According to HSE06 hybrid DFT, NaBrF2 (space group R-3m) (at 5 GPa) has a calculated minimum direct band gap of 2.904 eV and an orientationally averaged effective hole mass (harmonic average) of 1.005 m0.
At the DD-r²SCANH level, CSe2 (space group Cmce) (at 3 GPa) shows a calculated minimum direct band gap of 2.460 eV.
According to r2SCAN meta-GGA, KTlO (space group C2/m, no. 12) (uniaxial [100] strain of +1.6%) has a calculated minimum direct band gap of 2.064 eV.
At the DFT-LDA level, SnClF3 (space group Cmcm) (at 3 GPa) shows a calculated minimum direct band gap of 2.008 eV.
At the revM06 level, C2H4Sb4 (space group Cc) (at 3 GPa) shows a calculated minimum direct band gap of 2.184 eV.
According to r2SCAN meta-GGA, Na4K2I5Cl (space group C2/m, no. 12) has a calculated minimum direct band gap of 4.222 eV.
According to WC, PbBi2Ta2O9 (space group I4/mmm) has a calculated minimum direct band gap of 2.629 eV.
At the PBE0@PBE level, ordered W0.5Mo0.5S0.5Se1.5 (space group Pm, no. 6) (uniaxial [010] strain of +1.6%) shows a calculated minimum direct band gap of 2.426 eV.